Calculated properties

A C atom (in C10H10Ni; bonded to H and 2 C, and to Si of the surface) of reacted NiCp2 (turned into C11H13Ni (with CH3 from the slab, on Si)) on α-cristobalite SiO2(101) with OSiMe3 and OH coverages of 2.4 and 2.4 nm⁻² (θ = 0.61 nm⁻²) was studied in PBEsol ΔSCF on r2SCAN+rVV10 geometries (remark: not checked against measurements; one of several forms of this termination; other products may be lower), where its C 1s CLS relative to C coordinated to 4 H in an isolated CH4 molecule equals -2.19 eV.
A C atom (bonded to 2 O) of intact adsorbed CO2 on F/a-Al2O3 at 7.2 F atoms nm⁻² (θ = 0.90 nm⁻²) was studied in HSE06 ΔSCF on r2SCAN+rVV10 geometries (remark: not checked against measurements; one small patch, and a learned potential made the glass; the surface is metastable, as it has a lower form; less sure, as electrons probably drifted into a level that the hole pulls down), where its C 1s CLS relative to C coordinated to 2 O in an isolated CO2 molecule equals 0.88 eV.